Computed values

Compound & Method & Remark & Intrinsic activation energy of the surface step, from the adsorbed reactant [eV] \\
\hline
dissociation of adsorbed CH₃N into adsorbed CH₂N and H on Ru(101̄5) & optB88-vdW//rev-vdW-DF2 & the same calculation in rev-vdW-DF2 missed its lab check & 0.67 \\
the reaction Mo(cyclo[CCHCHCHCHCH])(C6H6)* → Mo(C6H6)* + cyclo[CCHCHCHCHCH]* on Mo(110) & rev-vdW-DF2 & this method missed its lab check; the barrier may be too low, as DFT didn't follow the whole path; the barrier may be far too high, as the path may not begin at the reactant's lowest pose & 1.02 \\